Computed values

Q: What does r2SCAN meta-GGA give for Pt on Co's site near Co on Si's site in CoSi2 (cobalt disilicide) [Fm-3m] (remark: not checked against measurements)?
A: The formation energy referenced to Pt substituting for Si is -0.09 eV.